Simulation summary

formula, case, functional, remark, "mean O 1s binding energy shift in the initial-state approximation, relative to the same atoms without the defect [eV]"
amorphous In-Ga-O with In:Ga = 1:2, "13 O atoms (those within 4 Å of the defect) at an O vacancy holding one H (charge -1; as H on metal; the missing O was bonded to 3 Ga; nearest metals Ga at 1.9 Å, Ga at 2.1 Å, Ga at 2.4 Å, Ga at 2.7 Å and Ga at 3.4 Å)", r2SCAN, "not checked against measurements; a learned potential made the glass; it may ionize in a larger cell; metals trap two of the electrons, and in HSE06 such forms are almost never as stable as charge +1; without the cell's charged background, about 0.2 eV higher per unit of positive charge", 0.11